DFT results

formula	system	functional	remark	initial-state Zn 1s binding energy relative to the average for zinc in the defect-free film [eV]	initial-state ΔBE(Zn 1s) vs. the same atom without the defect [eV]
amorphous InGaZnO4 (cooled at 270 K/ps)	Zn atom (bonded to 4 O; 3.60 Å from the defect) at interstitial H (charge -1; as H on metal; nearest metals Zn at 1.6 Å, Zn at 1.8 Å, In at 2.7 Å, Zn at 3.2 Å and Zn at 3.6 Å)	r2SCAN meta-GGA	not checked against measurements; a learned potential made the glass; the structure isn't a minimum in HSE06; usually not the lowest form at this charge; without the cell's charged background, about 0.2 eV higher per unit of positive charge; with the core hole its sign may differ	-0.72	0.00